GFN1-xTB (tight binding) predicts that GaP in P42/mnm has a total energy per atom referenced to the zinc-blende (B3) structure of 53.10 meV per atom.
HSE gives AlP in P-6m2 (remark: doubtful: it includes the strain energy of another functional's geometry) a total energy per atom referenced to the zinc-blende (B3) structure of 597.9 meV per atom.
HSE predicts that BeTe in P42/mnm (remark: doubtful: it includes the strain energy of another functional's geometry) has a total energy per atom referenced to the zinc-blende (B3) structure of 68.18 meV per atom.
RPA@r²SCAN predicts that wurtzite AlAs in P63mc has a total energy per atom referenced to the zinc-blende (B3) structure of 5.05 meV per atom.
Stillinger-Weber (force field) gives wurtzite HgS (remark: doubtful: it includes the strain energy of another functional's geometry) a total energy per atom referenced to the zinc-blende (B3) structure of 0.26 meV per atom.
WC predicts that ordered Si0.5Ge0.5 in P-3m1 (remark: doubtful: it includes the strain energy of another functional's geometry) has a total energy per atom referenced to the zinc-blende (B3) structure of 9.99 meV per atom.
PET-MAD-S 1.6 (machine-learned potential) predicts that wurtzite AlSb in P63mc has a total energy per atom referenced to the zinc-blende (B3) structure of 8.74 meV per atom.
RPA@r²SCAN gives GaAs in P63/mmc a total energy per atom referenced to the zinc-blende (B3) structure of 435.9 meV per atom.
WC predicts that GaSb in Fm-3m (remark: doubtful: it includes the strain energy of another functional's geometry) has a total energy per atom referenced to the zinc-blende (B3) structure of 150.6 meV per atom.
RPA@r²SCAN predicts that B1 MgSe has a total energy per atom referenced to the zinc-blende (B3) structure of -4.77 meV per atom.
RPA@r²SCAN gives CdO in Fm-3m a total energy per atom referenced to the zinc-blende (B3) structure of -80.05 meV per atom.
r²SCAN predicts that wurtzite BAs has a total energy per atom referenced to the zinc-blende (B3) structure of 11.69 meV per atom.
LDA (VWN) gives wurtzite BeSe (remark: doubtful: it includes the strain energy of another functional's geometry) a total energy per atom referenced to the zinc-blende (B3) structure of 5.76 meV per atom.
GGA-PBEsol gives wurtzite ZnO a total energy per atom referenced to the zinc-blende (B3) structure of -6.84 meV per atom.
WC predicts that wurtzite MgTe in P63mc (remark: doubtful: it includes the strain energy of another functional's geometry) has a total energy per atom referenced to the zinc-blende (B3) structure of -1.80 meV per atom.
r²SCAN predicts that InP in P42/mnm has a total energy per atom referenced to the zinc-blende (B3) structure of 71.72 meV per atom.
HSE predicts that ZnSe in P63/mmc (remark: doubtful: it includes the strain energy of another functional's geometry) has a total energy per atom referenced to the zinc-blende (B3) structure of 331.3 meV per atom.
GGA-PBEsol gives BP in R-3m a total energy per atom referenced to the zinc-blende (B3) structure of 99.29 meV per atom.
RPA@r²SCAN predicts that BeO in I4/m has a total energy per atom referenced to the zinc-blende (B3) structure of 108.3 meV per atom.